Calculated properties

formula & symmetry & functional & remark & ΔE$_{mix}$ vs. Im-3m Tl and Im-3m Ag [meV/atom] \\
\hline
TlAg$_{3}$ & Fm-3m & PBE+D3(BJ) & doubtful: the cell and its end members may not have kept one structure & 81.65 \\